Compound; Symmetry; Case; Theory; Result
monoclinic LaNbO4; -; Nb 3d5/2 core-level photoemission; HSE06; E_B referred to the valence-band maximum (VBM) 202.62 eV
ordered TiGa0.75Al0.25; Pmmm; -; r²SCAN; "a-axis resistivity at 300 K 13 uOhm cm; b-axis resistivity at 300 K 28 uOhm cm; c-axis resistivity at 300 K 14 uOhm cm"
Zn2Ge2AsP3; C2; -; r²SCAN; "mean Zn on-site force constant 116 N/m; mean Ge on-site force constant 209 N/m; mean As on-site force constant 185 N/m; mean P on-site force constant 192 N/m"
Ba2MgB6O12; R-3; -; r²SCAN; "mean Ba on-site force constant 98 N/m; mean Mg on-site force constant 140 N/m; mean B on-site force constant 655 N/m; mean O on-site force constant 397 N/m"